[DFT-r2SCAN] Zn2GaAl2 in P2/m: N(E) within ~0.2 eV of E_F = 0.309 states/eV per atom, Drude plasma energy ħω_p averaged over directions = 10.14 eV, direction-averaged ρλ = 6.954 10⁻¹⁶ Ω m²
[HSE12s] VHf2WC4 in Pmmm, no. 47: N(E) within ~0.2 eV of E_F = 0.340 states/eV per atom
[WC] Hf2MnRu in Fm-3m, no. 225: N(E) within ~0.2 eV of E_F = 0.865 states/eV per atom, mean Fermi speed = 3.633 10⁵ m/s, spin polarization near the Fermi level = -38.13 %, maximum local spin moment = 0.408 Bohr magnetons
[DFT-r2SCAN] Zr4Mo in C2/m, no. 12: N(E) within ~0.2 eV of E_F = 1.029 states/eV per atom, Drude plasma energy ħω_p averaged over directions = 3.843 eV, direction-averaged ρλ = 12.90 10⁻¹⁶ Ω m²
[DFT-r2SCAN] Mg4RhCu in I422, no. 97, applied [110]–[001] shear of +2.25%: N(E) within ~0.2 eV of E_F = 0.225 states/eV per atom, strain energy = 1.077 meV per atom, τ = 0.850 GPa
[DFT-HSE06] MoSi2-type Ti2Pd in I4/mmm, no. 139, -1.5% [100] uniaxial strain: N(E) within ~0.2 eV of E_F = 0.482 states/eV per atom, mean Fermi speed = 5.562 10⁵ m/s, strain energy = 2.267 meV per atom, uniaxial stress (+ tensile, − compressive) = -2.736 GPa
[WC] Ge2SiC in Pmm2, no. 25, (001) in-plane biaxial strain of -1.5%: N(E) within ~0.2 eV of E_F = 0.227 states/eV per atom, mean Fermi speed = 9.426 10⁵ m/s
[DFT-HSE06] HfIrAuIn in F-43m, no. 216: N(E) within ~0.2 eV of E_F = 0.441 states/eV per atom, mean Fermi speed = 6.404 10⁵ m/s, C11 = 175.3 GPa, C12 = 175.6 GPa, C44 = 65.06 GPa
[DFT-r2SCAN] LaPdGeP in P4/nmm, no. 129: N(E) within ~0.2 eV of E_F = 0.429 states/eV per atom
[DFT-HSE06] Zr2BiSb in R3m, no. 160, uniaxial ε_[0001] = -2.25%, ε_⊥ = 0: N(E) within ~0.2 eV of E_F = 0.179 states/eV per atom, mean Fermi speed = 3.290 10⁵ m/s, strain energy = 6.088 meV per atom, uniaxial stress (+ tensile, − compressive) = -3.475 GPa
[TM] Ti3Mo2Pt in P4/mmm, no. 123, at a pressure of 4 GPa: N(E) within ~0.2 eV of E_F = 0.983 states/eV per atom
[OFR2] Ca2CuSi in Amm2, no. 38, at the lattice parameters of Ca2IrSi: N(E) within ~0.2 eV of E_F = 0.709 states/eV per atom, mean Fermi speed = 3.412 10⁵ m/s